| compound | symmetry | functional | calculated electronic band gap [eV] | observed |
|---|---|---|---|---|
| geikielite (magnesium titanate) | R-3 | hybrid DFT (HSE06) | 5.4 | band gap 3.7 eV (298 K) |